transition-state theory on rev-vdW-DF2//r2SCAN+rVV10 run on Ge(110) with a monolayer of H (one on each outermost Ge atom), etch step (*Ge)(*GeH)Ge(OH)2 + H2O(g) → (*Ge)Ge(OH)3 + *GeH2 (H2O breaking the Ge-Ge chain bond; once the site has reacted with 1 H2O), simulation cell of 1.36 nm² (remark: r2SCAN+rVV10 missed its lab check on barriers) finished: log base 10 of the number of barrier crossings per second per open site from the gas at 25 °C and 1 Torr = -16.4, log base 10 of the number of barrier crossings per second per open site from the gas at 250 °C and 1 Torr = -8.4, log base 10 of the number of barrier crossings per second per open site from the gas at 600 °C and 1 Torr = -4.1, decadic logarithm of the barrier-crossing rate constant in s⁻¹ from the adsorbed state at 25 °C = -12.7, decadic logarithm of the barrier-crossing rate constant in s⁻¹ from the adsorbed state at 250 °C = -2.0, decadic logarithm of the barrier-crossing rate constant in s⁻¹ from the adsorbed state at 600 °C = 3.7
transition-state theory on rev-vdW-DF2//r2SCAN+rVV10 run on α-cristobalite SiO2(101) with single silanols (one OH per surface Si) at 4.9 per nm², reaction O-ZnMe* + H → O-Zn* + CH4 (ligand's removal by a hydrogen atom; following O-H* + ZnMe2 → O-ZnMe* + CH4; the grafted Zn is bonded to one O of the surface), A = 1.63 nm² per surface cell (remark: not checked against measurements) finished: decadic logarithm of the rate per available site in 1/s, from the gas phase over the barrier, at 1 Torr and 100 °C = 1.0, decadic logarithm of the rate per available site in 1/s, from the gas phase over the barrier, at 1 Torr and 200 °C = 1.9, decadic logarithm of the rate per available site in 1/s, from the gas phase over the barrier, at 1 Torr and 300 °C = 2.4, decadic logarithm of the rate per available site in 1/s, from the gas phase over the barrier, at 1 Torr and 400 °C = 2.8